Computed values

According to r2SCAN, V3O4 (#227) has a volumetric swelling on lithium uptake of 0.7 %, a mean lithium intercalation potential of 0.66 V, an average binding energy per Li atom in the voids of 0.66 eV, a lithium atoms accommodated per host formula unit of 1 and an energy above competing phases after full Li insertion of 118 meV atom⁻¹.